Compound & Symmetry & System & Functional & Remark & Result \\
\hline
NH$_2$- and NH-covered beta-phase Si$_3$N$_4$(0001) (6.0 and 6.0 per nm², respectively) & - & O atom (in O2; bonded to O, and to Si of the surface; accepting an H bond from N) of reacted O3 (split into O2 (on Si) and H2NO (with NH2 from the slab, with no bond to the surface)), coverage 0.67 per nm² & HSE06 ΔSCF on r2SCAN+rVV10 geometries & not checked against measurements; other products may be lower; less sure, as electrons probably drifted into a level that the hole pulls down & chemical shift ΔE$_b$ of the oxygen 1s binding energy relative to oxygen bonded to oxygen in O$_3$ vapour -5.13 eV \\
gas-phase reaction e + SO → S⁺ + O + 2e & - & - & PBE0-D3(BJ)//ωB97X-D3(BJ) & not checked against measurements & thermochemical threshold E$_{th}$(0 K) 15.80 eV \\
hydroxylated ($\bar{1}$11) face of monoclinic-phase ZrO$_2$ bearing 4.5 bridging OH groups per square nanometer & - & C atom (in C9H17N2O3Zr; bonded to H, 2 C and Zr; C-C 1.39 to 1.41 Å, C-Zr 2.55 Å) of the adsorbed product of the step O-Zr(C5H5)(NMe2)2* + O3 → O-Zr(NMe2)2(C5H5O3)* (earlier: ZrCp(NMe2)3 binds at O-H and loses NMe2 as HNMe2), coverage 0.75 per nm² & PBEsol ΔSCF on r2SCAN+rVV10 geometries & not checked against measurements; the product may have lower forms & core-level C 1s binding-energy shift (relative to C bonded to H, 2 C and Zr in gaseous ZrCp(NMe2)3) -0.24 eV \\
gallium(III) arsenide & F$\bar{4}$3m, No. 216 & C on As's site at the Ga core of the Lomer edge dislocation, Burgers vector 1/2⟨110⟩, line along ⟨110⟩, glide plane (001), core structure: 5/7 ring, one defect per 16.0 Å of line & r²SCAN & not checked against measurements; includes the potential of a charged line, which depends on the cell; the crystal between the cell's cores is strongly sheared & ε(+1/-1) − E$_{VBM}$,bulk at the core 0.31 eV \\
amorphous InGaZnO4 with 6.9 OH per nm² & - & C atom (bonded to O and 2 C) of intact adsorbed hexafluoroacetylacetone (enol), coverage 0.86 per nm² & r2SCAN on r2SCAN+rVV10 geometries & one small patch, and a learned potential made the glass; the surface is metastable, as it has a lower form; at best metastable, as a reacted form is lower; a bond of the surface opens & ground-state Bader charge of C 0.56 e; net Bader charge of the core-ionized carbon atom, core-hole charge included -0.53 e; increase in the adsorbate's Bader electron population with the core hole (an overestimate of the charge transfer) 0.23 \\
silicon carbide & F$\bar{4}$3m, No. 216 & B on Si's site at the coherent twin boundary on (111), a rotation twin, charge -1 & r²SCAN & not checked against measurements & dopant segregation energy at the site closest to the fault plane, taken from the side of the polar fault with the lower dopant energy, negative values meaning segregation is favored 0.022 eV; dopant segregation energy at the most favorable site near the fault, taken from the side of the polar fault with the lower dopant energy, negative values meaning segregation is favored 0.002 eV \\
gas-phase ion-pair formation e⁻ + TeMe(NCO) → TeMe⁺ + NCO⁻ + e⁻ & - & - & PBE0-D3(BJ)//ωB97X-D3(BJ) & not checked against measurements & thermochemical threshold E$_{th}$(0 K) 7.48 eV \\
α-aluminum oxide & - & aluminum-site zinc, charge -1, atom: Al with 6 O at 1.90 to 1.92 Å, 2.7 Å from the defect & PBEsol ΔSCF on r2SCAN geometries & such values missed their lab check, which had only other elements & Al 2p core-level binding energy shift from the defect-free crystal -0.62 eV \\
amorphous mixed oxide of indium, gallium and zinc in the atomic proportions 2:2:1 & - & nearest metal to an H on metal at interstitial H (charge -1) & HSE06 on r2SCAN geometries & such values missed their lab check; a learned potential made the glass; some sites include a lasting rearrangement of the glass; most sites probably have a lower form & zinc-67 quadrupolar coupling magnitude C_Q averaged across 7 sites where the atom is zinc 22.6 MHz; smallest absolute ⁶⁷Zn quadrupole coupling constant C_Q among 7 sites occupied by Zn 11.1 MHz; max abs(C_Q) of ⁶⁷Zn over 7 sites where the atom is Zn 54.5 MHz; 1σ width of the distribution of zinc-67 quadrupolar coupling (C_Q) magnitudes over 7 Zn sites 15.2 MHz; ⁷¹Ga nuclear quadrupole coupling constant C_Q (mean absolute value, 10 sites with Ga in that position) 18.7 MHz; magnitude of the weakest ⁷¹Ga NMR quadrupolar coupling C_Q among 10 such Ga sites 11.3 MHz \\
Hf$_{0.5}$Zr$_{0.5}$O$_2$/SiO$_2$ (IL)/Si(001) & - & O atom (bonded to 1 Si at 1.62 Å and 2 Hf at 2.08 to 2.28 Å; 0.5 Å into the amorphous SiO2 from the SiO2/Hf0.5Zr0.5O2 interface nearest the channel's lower face) in a stack & HSE06 ΔSCF & atoms' shifts narrowly missed their lab check; one small model of the interface & O 1s binding energy minus its mean inside the amorphous SiO$_2$ on the top side of the channel -0.15 eV \\
adsorbate-free Mo(110) & - & C atom (bonded to H and 2 C, and to Mo of the surface; C-C 1.43 to 1.45 Å, C-surface Mo 2.58 Å) of intact adsorbed aniline, coverage 0.89 per nm² & RPBE ΔSCF on r2SCAN+rVV10 geometries & its lab check passed, but had no case like this & binding energy E$_b$ of the carbon 1s level with respect to the Fermi energy after calibration to one experimental line 284.61 eV \\
Zn at the Σ11 (113)[1-10] symmetric tilt grain boundary in fcc Rh & - & substituting for Rh, 8.35 solute atoms per nm² & LAK + Landauer transport & the same calculation in r2SCAN missed its lab check on pure metals' clean boundaries; may not be converged & solute contribution to the specific grain boundary resistance 0.354 fΩ m²; Sharvin-corrected specific resistance 0.540 fΩ m²; mean electron reflection probability 56.3 %; Landauer conductance per unit area 1.042 ×10¹⁵ S/m² \\